[r2SCAN] Bi₂WO₆ (P2/c, No. 13): total magnetic moment per atom = 0.00 μB/atom
[r2SCAN] Ba₃SrZr₂Nb₂O₁₂ (P3̄, No. 147): total magnetic moment per atom = 0.00 μB/atom
[r2SCAN] CaAgSnSbO₆ (R3̄, No. 148): total magnetic moment per atom = 0.00 μB/atom
[r2SCAN+rVV10] Ba2PdS2F2 (Cmcm): total magnetic moment per atom = 0.00 μB/atom
[r2SCAN+U+rVV10] Pb₂NiF₆ (P3̄m1, No. 164): total magnetic moment per atom = 0.00 μB/atom
[r2SCAN+rVV10] LiMgScTe₃ (P6₃22, No. 182): total magnetic moment per atom = 0.00 μB/atom
[r2SCAN] Hf2ZrTiWC5 (P63mc): total magnetic moment per atom = 0.00 μB/atom
[r2SCAN] Nb₉Mo₂C₉ (P1̄, No. 2): total magnetic moment per atom = 0.00 μB/atom